We ran DFT (r2SCAN) on CdSc2S4 in P-42m (on the lattice of CdAl2S4) and found that its εs is 8.9.